ωB97X-D3(BJ) run on gas-phase reaction MoO2Br2 + SiF(OH)(OSiH3)2 → MoO(OSiF(OSiH3)2)(OH)Br2, second reactant: a molecular model of a silanol beside a fluoride; surface modeled: silica finished: product H-O distance for the bond that was broken = 4.10 angstrom, MBO(H···O) for the cleaved bond in the product = 0.00, length of the new molybdenum–oxygen bond in the reaction product = 1.84 angstrom, Mayer bond order of the new Mo-O bond in the product = 0.96, length of the new hydrogen–oxygen bond in the reaction product = 0.97 angstrom, Mayer bond order of the new H-O bond in the product = 0.93
ωB97X-D3(BJ) run on the transition state of the gas-phase reaction Si(OCH3)3(CH2CH2CH3) + SiH3NHSiH3 → Si(OCH3)2(N(SiH3)2)(CH2CH2CH3) + CH3OH, singlet path; second reactant: a molecular model of an imide bridge; surface modeled: silicon nitride finished: forming H–O bond length = 1.09 angstrom, Mayer bond order (MBO) of the H–O bond being formed = 0.62
ωB97X-D3(BJ) run on gas-phase reaction Mo(CO)5 + SiH3OH → MoH(OSiH3)(CO)5, second reactant: a molecular model of a lone silanol, in its smallest model; surface modeled: silica finished: product H-O distance for the bond that was broken = 3.64 angstrom, MBO(H···O) for the cleaved bond in the product = 0.00, length of the new molybdenum–hydrogen bond in the reaction product = 1.72 angstrom, Mayer bond order of the new Mo-H bond in the product = 0.69, length of the new molybdenum–oxygen bond in the reaction product = 2.08 angstrom, Mayer bond order of the new Mo-O bond in the product = 0.69
ωB97X-D3(BJ) run on gas-phase transition structure for the formation of Si(CH3)(OSiH3)2(OSi(OCH3)2(CH2CH2CH3)) and CH3OH from Si(OCH3)3(CH2CH2CH3) and Si(OH)(CH3)(OSiH3)2, singlet path; second reactant: a molecular model of a silanol beside a methyl; surface modeled: a low-k organosilicate finished: forming H–O bond length = 1.15 angstrom, Mayer bond order (MBO) of the H–O bond being formed = 0.54